Computed values

Calculations on the reaction AlH(N(CH3)2)2* → AlH(N(CH3)2)* + N(CH3)2* on Al-terminated D023-ZrAl3(110) with rev-vdW-DF2 (remark: this method missed its lab check) yield an energy barrier for the surface reaction from the adsorbed initial state of 0.88 eV and a transition-state energy referenced to the vapor-phase reactant of -2.17 eV.

With rev-vdW-DF2//r2SCAN+rVV10, we obtain for the ligand transfer F* + Sn(acac)2 → acac* + SnF(acac), which hands acac to a top Hf atom (originally bonded to 5 F and 1 O) on amorphous HfO2 (6.7 F nm⁻²) (simulation cell with a 1.19 nm² cross-section parallel to the surface) (remark: not checked against measurements; one patch of a glass that a learned potential made; the surface is metastable, as it has a lower form) a relative energy of the most stable bound configuration found, referenced to the separated reactants of -2.16 eV and a reaction energy from the most strongly bound state found to the separated products of 1.57 eV.

Calculations on the etch step (*O)2SiF2 + SF4(g) → (*O)SiF3 + *OSF3 (SF4 breaking the Si-O back bond; once the site has reacted with 1 HF) on amorphous SiO2 with 4.1 OH per nm² (at the Si that starts bonded to F at 1.57, F at 1.58, O at 1.59 and O at 1.61 Å, whose 1.61 Å bond breaks, 1.45 nm² cell) with transition-state theory on RPBE//r2SCAN+rVV10 (remark: r2SCAN+rVV10 missed its lab check on barriers; a higher saddle may lie on the way; a lower path may exist; one patch of a glass that a learned potential made; one site of one small amorphous model; the surface is metastable, as it has a lower form) yield a decadic logarithm of the barrier-crossing frequency per vacant site in s⁻¹ from the gas at 1 Torr and 25 °C of -20.3, a decadic logarithm of the barrier-crossing frequency per vacant site in s⁻¹ from the gas at 1 Torr and 250 °C of -11.4 and a decadic logarithm of the barrier-crossing frequency per vacant site in s⁻¹ from the gas at 1 Torr and 600 °C of -6.5.

Calculations on a Ga atom (neighbours O at 1.84, 1.90 and 1.91 Å; H at 1.53 Å; nearest metal Ga at 2.87 Å; 1.53 Å from the defect) at an O vacancy with one H 3.9 Å away (charge -1; as H on metal; the missing O was bonded to 1 In, 2 Ga and 1 Zn; the metals nearest to the vacant site are Zn at 1.5 Å, Ga at 1.8 Å, Ga at 2.1 Å, Zn at 2.6 Å and In at 3.6 Å) in amorphous mixed oxide of indium, gallium and zinc in the atomic proportions 2:3:1 with HSE06 on r2SCAN geometries (remark: such values missed their lab check; a learned potential made the glass; metals trap two of the electrons, and in HSE06 such forms are almost never as stable as charge +1) yield a ⁷¹Ga C_Q of -38.8 MHz and an electric field gradient asymmetry parameter of 0.79.

Calculations on a Ga atom (bonded to 4 O; 2.66 Å from the defect) at an O vacancy holding one H (charge +1; as H on metal; the missing O was bonded to 3 Ga; nearest metals Ga at 1.9 Å, Ga at 2.2 Å, Ga at 2.6 Å, Ga at 2.7 Å and Ga at 2.9 Å) in a-Ga2O3 with HSE06 on r2SCAN geometries (remark: such values missed their lab check; a learned potential made the glass) yield a ⁷¹Ga C_Q of 10.0 MHz.

Calculations on the gas-phase dissociative electron attachment e⁻ + ZrF4(NCMe) → ZrF3(NCMe) + F⁻ (NCMe: acetonitrile) with PBE0-D3(BJ)//ωB97X-D3(BJ) (remark: not checked against measurements) yield a thermochemical onset at 0 K of 2.83 eV.

Calculations on a bilayer of GaSe-type Ga2SSe (Se-Ga-Ga-S from the bottom) on HfS2 sliding from AbC AbbA to AbC BccB stacking (stacking listed bottom to top, anions in uppercase, layers strained to a common in-plane lattice constant) with LDA (remark: not checked against measurements) yield a peak interlayer shear stress (out of AbC AbbA stacking) of 418 MPa.

With r2SCAN on HSE06 geometries, we obtain for F at the C position adjacent to Ti at the Si position in 4H-silicon carbide (space group P63mc) (4H polytype, charge 0, spin 1/2, on the hexagonal site of Si and the quasi-cubic site of C, about Cs symmetry, nucleus: Ti with 3 C at 1.99 to 2.08 Å and 1 F at 2.02 Å, part of the defect and with the most spin) (remark: transition-metal guests' couplings missed their lab check; much of the isotropic part may be the PAW potential's error; the orbital term is left out, and may be large; in a test radical the isotropic part was over 25% off the all-electron value) a ⁴⁷Ti isotropic hyperfine coupling constant of -0.93 MHz.

Calculations on an O vacancy with added H near the interface of Si4O5N2 on Si(001) (1.5 Å into the amorphous Si4O5N2 from interface 1) with HISS (remark: one site in one model; the passivant doesn't stay bonded at the defect; the same calculation in HSE06 missed its lab check) yield an E(+1/-1) − E_V, with E_V of Si of 0.89 eV.

Calculations on the reaction Hf(CH3O)(MeCp)2(CH3)* → Hf(cyclo[C(CH2)CHCHCHCH])(CH3O)(MeCp)(CH3)* + H* on Si-terminated HfSi(210) (axes b < c < a) with optB88-vdW//rev-vdW-DF2 (remark: the same calculation in rev-vdW-DF2 missed its lab check) yield an energy barrier for the surface reaction from the adsorbed initial state of 1.06 eV and a transition-state energy referenced to the vapor-phase reactant of -0.99 eV.

Calculations on a Si dangling bond (backed by three C) near the interface of SiO2 on the polar faces of 4H-SiC (model 3) (0.6 Å into the 4H-SiC from interface 1, the Si face, (0001), of 4H-SiC against SiO2, total charge 0, reaction: Si• + H2O → Si-OH + H) with LC-ωPBE (remark: one path at one site in one model; the released atom ends up bonded, not free; not checked against measurements) yield an energy change from the isolated neutral dangling bond and gaseous H2O to the initial state of -0.02 eV and an energy of the final state with respect to the neutral dangling bond plus free H2O of -2.70 eV.

Calculations on a free-standing 2.98 nm thick (001) film of TiSi2 (space group Fddd) (with a the shortest axis and c the longest, 14 atomic layers, with 5.1 H atoms/nm² adsorbed in an ordered layer on the top face, 300 K, current along [1-10], by projection on atomic spheres) with r²SCAN yield a relative contribution of atomic layer 12 from the top (titanium and silicon) to the ballistic conductance of 6.4 %, a relative contribution of atomic layer 13 from the top (titanium and silicon) to the ballistic conductance of 6.1 % and a relative contribution of atomic layer 14 from the top (titanium and silicon) to the ballistic conductance of 10.4 %.